Simulation summary

Crystal & Theory & Remark & Stretched Ni-F bond length in the TS geometry (bond breaking) [Å] & net Bader charge on the adsorbate in the activated complex [e] & ZPE difference between transition state and initial state [eV] \\
\hline
surface reaction NiF$_2$_ads → NiF_ads + F_ads on NiSi(111), Ni/Si termination & rev-vdW-DF2 & the saddle has no imaginary mode on a rigid slab; the surface itself rearranges; the barrier may be too low, as DFT didn't follow the whole path & 2.46 & -1.91 & -0.01 \\